Crystal & System & Functional & Remark & Result \\
\hline
clean ruthenium (0001) surface & reaction Ru(cymene)(chd) → C16H21Ru* + H* (by C-H scission; Ru(cymene)(chd) = (1,3-cyclohexadiene)(p-cymene)ruthenium), 1.01 nm² supercell & r²SCAN+rVV10 & crowded by its periodic images & Bader charge of the reacting C atom at the transition state -0.22 e; Bader charge of the reacting H atom at the transition state 0.00 e \\
clean tungsten (110) surface & reaction Hf(NMe2)4 → C8H23HfN4* + H* (by C-H scission; Hf(NMe2)4 = tetrakis(dimethylamido)hafnium) at a full inhibitor layer of trimethylamine (bound by NMe3 → C3H8N* + ½ H2; 3.4 per nm²), 1.48 nm² supercell & r²SCAN+rVV10 & an unconfirmed saddle; the inhibitors move aside, over an unknown barrier & Bader charge of the reacting C atom at the transition state 0.28 e; Bader charge of the reacting H atom at the transition state -0.25 e \\
clean copper (111) surface & reaction Ru(EtCp)2 → C14H17Ru* + H* (by C-H scission; Ru(EtCp)2 = bis(ethylcyclopentadienyl)ruthenium) at a full inhibitor layer of benzenethiol (bound by PhSH → C6H5S* + ½ H2; 5.4 per nm²), less one molecule per cell,, 1.48 nm² supercell & r²SCAN+rVV10 & an unconfirmed saddle; the inhibitors move aside, over an unknown barrier & Bader charge of the reacting C atom at the transition state -0.16 e; Bader charge of the reacting H atom at the transition state -0.14 e \\
clean molybdenum (110) surface & reaction Mo(CO)6 → Mo(CO)5* + CO* at a full inhibitor layer of hexanethiol (bound by HexSH → C6H13* + S* + ½ H2; 2.6 per nm²), 1.54 nm² supercell & r²SCAN+rVV10 & other bonds change too; the inhibitors move aside, over an unknown barrier & Bader charge of the reacting C atom at the transition state -0.01 e \\